Within RPBE, V_O near the orthorhombic HfO<sub>2</sub>(100)/amorphous Al<sub>2</sub>O<sub>3</sub> interface (0.7 Å into the amorphous Al2O3 from interface 1, total charge 0, reaction: the O vacancy + H2 → 2 H on its cations) (remark: one path at one site in one model; may include a change elsewhere in the stack; not checked against measurements) is found to have an energy of the final state relative to the neutral site alone and H2 in the gas of -0.40 eV.

a regular Si-O bond near the interface of Si<sub>4</sub>O<sub>5</sub>N<sub>2</sub> on Si(001) (1.4 Å into the amorphous Si4O5N2 from interface 1, total charge 0, reaction: among the atoms of Si-O + H2, a step that breaks H-H and forms Si-H and O-H) was studied in DFT (r2SCAN) (remark: one path at one site in one model; the products have a lower arrangement; not checked against measurements), where its energy of the final state relative to the neutral site alone and H2 in the gas equals 1.59 eV.

Within DFT (r2SCAN), an O vacancy near the interface of orthorhombic HfO2(100) on amorphous SiO2 (1.9 Å into the amorphous SiO2 from interface 1, total charge 0, reaction: Si-Si + H2 → Si-H + H-Si) (remark: one path at one site in one model; may include a change elsewhere in the stack; the products have a lower arrangement; not checked against measurements) is found to have an energy of the final state relative to the neutral site alone and H2 in the gas of 0.56 eV.